First-principles data

Calculations on Sn3Pb3C4Ge2 (P3m1) (at 1 GPa) with PBEsol yield a volume of 20.7 Å³ per atom. Calculations on AgZn5 (Cmmm) with LAK (remark: doubtful: it includes the strain energy of another functional's geometry) yield an energy of formation of 0.07 eV per atom. Calculations on NdNiAl2 (Cmcm) with BEEF-vdW yield a computed band gap of 0.00 eV. With SCAN, we obtain for CoIn2 (Fm-3m) (remark: doubtful: it includes the strain energy of another functional's geometry) an energy of formation of 0.13 eV per atom. With PET-OMat-S (machine-learned potential), we obtain for ZrMoN2 (P3m1) a volume of 11.1 Å³ per atom. With WC, we obtain for ZrHfCu (P4/nmm) a density of states within about 0.2 eV of the Fermi level of 0.598 states/eV per atom. With EAM (force field), we obtain for FePdNi (I4mm) (remark: without LO-TO splitting) a top optical phonon of 251 cm⁻¹. With PBEsol+DMFT, we obtain for MnVSe3 (P2_1/m) a largest lasting moment of a d shell in the paramagnet of 3.537 μB and a largest instantaneous moment of a d shell of 3.716 μB. Calculations on Ag6InSn2 (C2/m) with AM05 yield a density of states within about 0.2 eV of the Fermi level of 0.341 states/eV per atom. Calculations on C6H12Cl2HgN4Te3 (P-1) with HSE06+D3 yield a computed smallest direct gap of 2.765 eV. With r2SCAN+SOC, we obtain for VSi2 (Fm-3m) a net moment of 0.75 μB per atom. Calculations on C6H4BrNO2 (P1) (at 2 GPa) with r2SCAN+D3(BJ) yield a computed band gap of 3.16 eV. With PBEsol, we obtain for In2AlGa5P6Sb2 (Pm) a volume of 23.5 Å³ per atom. Calculations on HgPbZn2Te4 (C2/m) with PBEsol yield a density of states within about 0.2 eV of the Fermi level of 0.338 states/eV per atom. Calculations on CrRu6Sn (P4/mmm) with PET-OMat-S (machine-learned potential) yield an energy of formation of 0.14 eV per atom. With PET-OMat-S (machine-learned potential), we obtain for Ca2PtZn2 (Immm) a shear modulus (Hill average) of 23.19 GPa, a Young's modulus (Hill average) of 60.86 GPa, a Poisson's ratio (Hill average) of 0.312, a longitudinal speed of sound in a polycrystal of 3.725 km/s, a transverse speed of sound in a polycrystal of 1.947 km/s and an elastic Debye temperature of 231.3 K.